{"formula": "W4SSe7", "sg": "Pm", "case": "biaxially strained by -1% in the (001) plane", "xc": "PBE+D3(BJ)", "lattice constant a [Å]": 5.596, "lattice constant b [Å]": 3.232, "lattice constant c [Å]": 12.78, "density [g/cm³]": 9.487, "mean distance to the nearest neighbour [Å]": 2.497, "shortest distance from W to its first shell of neighbours [Å]": 2.404}
{"formula": "InAl2BN4", "sg": "Pm", "xc": "PBE", "mean distance from the In site to its 4 nearest neighbours [Å]": 2.090}
{"formula": "InAlPSb", "sg": "Pmm2", "case": "with the lattice vectors of InGaPSb", "xc": "PBE", "mean distance to the nearest neighbour [Å]": 2.555, "mean distance from the Al site to its 4 nearest neighbours [Å]": 2.566}
{"formula": "In2PAs", "sg": "P3m1", "xc": "PET-OMat-S (machine-learned potential)", "bulk modulus [GPa]": 53}
{"formula": "willemite-II trisilicon tetranitride", "case": "+2.4% [001] uniaxial strain", "lab value": "Si3N4 (amorphous): electron mass = 0.5 m_e (film, approximate value)", "xc": "GFN1-xTB (tight binding)", "mean electron effective mass [m_e]": 0.75}
{"formula": "ZrO2", "sg": "P42/nmc", "case": "+2.4% biaxial strain in the (001) plane", "lab value": "ZrO2 (tetragonal, P42/nmc): smallest direct gap = 5.87 eV (film, nanostructure, 5 nm layers in Al2O3 nanolaminate, Al2O3 absorption subtracted, optical transmission and reflection)", "xc": "HSE06@PBE", "calculated smallest direct gap [eV]": 5.704}
{"formula": "LuLa4Sc3Si4", "sg": "C2/m", "case": "-0.5% [001] uniaxial strain", "xc": "PBEsol", "lattice constant a [Å]": 6.101, "lattice constant b [Å]": 15.97, "lattice constant c [Å]": 6.068, "density [g/cm³]": 5.494, "mean distance to the nearest neighbour [Å]": 2.962, "shortest distance from Sc to its first shell of neighbours [Å]": 2.859}
{"formula": "BaPbTi2O6", "sg": "Pmm2", "case": "+3% shear deformation between [001] and [010]", "xc": "PW91", "calculated band gap [eV]": 2.1}
{"formula": "LuBiAl2O6", "sg": "P4/mmm", "case": "with the lattice vectors of LaBiAl2O6", "xc": "LDA", "mean distance to the nearest neighbour [Å]": 2.007, "mean distance from the Lu site to its 12 nearest neighbours [Å]": 2.602}
{"formula": "WMo3SeTe7", "sg": "P3m1", "case": "-1.5% [11-20] uniaxial strain", "xc": "rev-vdW-DF2", "volume [Å³/atom]": 25}
{"formula": "CaPbTi2O6", "sg": "Pmm2", "case": "with the lattice vectors of SrPbTi2O6", "lab value": "Ca0.50Pb0.50TiO3 (alloy): static permittivity = 525 (298 K, approximate, ~80 nm thick polycrystalline film)", "xc": "PBE", "static dielectric constant": 23}
{"formula": "PbSi3C2Ge2", "sg": "P3m1", "xc": "PBE", "formation energy [eV/atom]": 0.2}